Computed values

crystal  space group  case  method  remark  result
beta-Ga2O3  C2/m  In on Ga's site next to Li on Ga's site, charge -2, on the Ga site with 6 O at 1.94 to 2.07 Å, atom: O with 2 Ga at 1.81 to 1.97 Å, 1 Li at 2.10 Å and 1 In at 2.13 Å, 2.1 Å from the defect  r²SCAN  -  ground-state q_Bader(O) -1.31 e; shift in the QTAIM atomic charge of O from its value in the defect-free crystal 0.00 e
BN  F-43m  recoiling N atom, bonded to 4 B, 184-atom cell at 0 K, kicked about 3° off [111], 68° from pointing at a bonded neighbour, on a line that passes 0.2 Å from the B atom 4.7 Å ahead  r2SCAN molecular dynamics  not checked against measurements; from the kinematics of one head-on collision with a free atom  threshold Xe ion energy for any lasting displacement damage 89.3 eV; minimum incident electron energy to transfer the threshold displacement energy (any surviving defect) 170 keV
In-for-As substitution near the interface of HfO₂ with In-terminated InAs(001)  -  5.0 Å into the InAs from interface 2, the lower cation-terminated (001) face of InAs against HfO2, at a site bonded to 4 In  HISS  one site in one model; shallow levels aren't counted; includes a wider rearrangement of the stack; its depth differs with its charge  thermodynamically stable charge state for E_F at the InAs valence band maximum 4 e; charge state with the lowest formation energy for E_F at the CBM of InAs -1 e
C  Fd-3m  S on C's site, net spin 0 μB at charge +2 and 1 μB at charge +1  HSE06  such energies were too low in their lab check  vertical optical emission energy, conduction band to defect, charge +2 before capture 2.41 eV; optical ionization energy (vertical) for electron detrapping from charge +1 3.36 eV; vertical PL energy, valence band hole captured by the defect at q = +1 1.94 eV; Franck-Condon photoionization energy for hole release from charge +2 2.89 eV